Formula	System	Method	Remark	Result
missing In atom near the Al$_2$O$_3$/InP(001) interface, In-terminated on the InP side	9.4 Å into the InP from interface 2, the lower cation-terminated (001) face of InP against Al2O3, at a site bonded to 4 P	HSE06	one site in one model; the defect moves or rebonds away from this site	net spin moment (charge state -1) 0.00 μB; shortest distance across the vacancy, P-P (charge state -1) 2.26 Å
N_O point defect close to the interface of amorphous HfO$_2$ on amorphous InGa$_3$Zn$_2$O$_8$	mixed Hf/In coordination (2 Hf, 1 In), 0.1 Å inside a-InGa$_3$Zn$_2$O$_8$ from interface 1	HSE06	one site in one model	net spin moment (charge state +2) 1 μB; length of the N atom's shortest bond, to O (charge state +2) 1.319 Å; intrinsic atomic orbital (IAO) charge of the N atom (charge state +2) -0.32 e; largest Hirshfeld spin of one atom, on N (charge state +2) 0.62 μB
O vacancy with added 2 H near the interface of nitrided SiO2 on the polar faces of 4H-SiC	d = 0.6 Å into nitrided a-SiO$_2$, interface 2 (4H-SiC C face, (000$\bar{1}$))	HSE06	one site in one model; the passivant doesn't stay bonded at the defect	net spin moment (charge state +1) 1 μB; largest Hirshfeld spin of one atom, on Si (charge state +1) 0.10 μB
N on O's site near the interface of Al2O3 on GaN(0001)	1.8 Å into the amorphous Al2O3 from interface 2, the N face, (000-1), of GaN against Al2O3, at a site bonded to 3 Al	HSE06	one site in one model	net spin moment (charge state +1) 0.00 μB; length of the N atom's shortest bond, to O (charge state +1) 1.526 Å; intrinsic atomic orbital (IAO) charge of the N atom (charge state +1) -0.69 e